Computed values

rhombohedral LaThSc2Sb4 (R-3m) by r2SCAN → formation enthalpy -1.21 eV/atom
orthorhombic MgGaON (Pca2_1) by HSE06 → formation enthalpy -1.56 eV/atom
TlAgI2 (I4/mcm) by r2SCAN+rVV10 → formation enthalpy -0.51 eV/atom
HgCd3Se4 (Pmn21) by r2SCAN+rVV10 → formation enthalpy -0.60 eV/atom
monoclinic Ti3V2O6 (C2/m) by r2SCAN → formation enthalpy -2.73 eV/atom
cubic SnTe3O8 (Ia-3) by HSEsol → formation enthalpy -1.22 eV/atom [measured: formation enthalpy -1613.7 kJ/mol (cubic, 296 K, Knudsen effusion mass spectrometry)]
monoclinic FeSbO3 (Cm) by r2SCAN+U → formation enthalpy -1.53 eV/atom
rhombohedral SiAsSe3 (R-3) by HSE06+D3 → formation enthalpy -0.27 eV/atom
monoclinic LaYSb2Se6 (P2_1/c) by r2SCAN → formation enthalpy -1.23 eV/atom
CdIn2PbP4 (I-42m), no spin by r2SCAN+rVV10 → formation enthalpy -0.15 eV/atom
rhombohedral ordered Sn0.5Ge0.5Te (R3m) by r2SCAN → formation enthalpy -0.15 eV/atom
orthorhombic Ta3Ru2 (Cmmm) by r2SCAN → formation enthalpy -0.34 eV/atom
tetragonal ZnBeS2 (P-4m2) by r2SCAN+rVV10 → formation enthalpy -1.07 eV/atom
VO (P-1) by SCAN → formation enthalpy -2.15 eV/atom [measured: VO (Fm-3m): formation enthalpy -100 kcal/mol, or -2.17 eV/atom (298 K)]
orthorhombic K2TeSe2 (Cmc2_1) by r2SCAN+rVV10 → formation enthalpy -0.98 eV/atom
monoclinic tin niobate (C2/c) by r2SCAN → formation enthalpy -2.59 eV/atom
orthorhombic silver zinc tin sulfide (C222_1) by r2SCAN → formation enthalpy -0.45 eV/atom
triclinic Fe7TaO12 (P1) by r2SCAN → formation enthalpy -1.87 eV/atom
monoclinic Mg9Fe3Al8Si12O48 (C2) by r2SCAN+U → formation enthalpy -3.08 eV/atom
CuAu2TaTe4 (P-42c) by r2SCAN → formation enthalpy -0.28 eV/atom
rhombohedral Cu3ZnGa3 (R-3m) by r2SCAN → formation enthalpy -0.07 eV/atom
rhombohedral CdGe8S (R3m) by r2SCAN → formation enthalpy -0.11 eV/atom
orthorhombic Nb2Ge (Pnma) by r2SCAN → formation enthalpy -0.51 eV/atom
monoclinic LiMgScWN4 (Pc) by r2SCAN → formation enthalpy -1.20 eV/atom